First-principles data

1. La₃AuN (Cmcm): r²SCAN+rVV10 heat of formation -0.99 eV/atom
2. LiCrS₂ (P3̄m1): r²SCAN shifted to the HSE06 gap static index of refraction (electronic only) 2.70, ion-clamped dielectric constant 7.32, n at 589 nm 2.98, long-wavelength birefringence 0.213, birefringence at 589 nm 0.305, optical absorption edge at 1 μm⁻¹ (direct transitions only) 2.83 eV
3. C₂₆H₄₂N₄ (P1̄): HSE06 hybrid DFT calculated lowest direct bandgap 4.00 eV, calculated band gap with SOC 3.94 eV
4. FeNpI₆ (P3̄1m): r²SCAN+U+rVV10 ab-plane hole mass 2.5 m_e, hole eff. mass (c direction) 8.7 m_e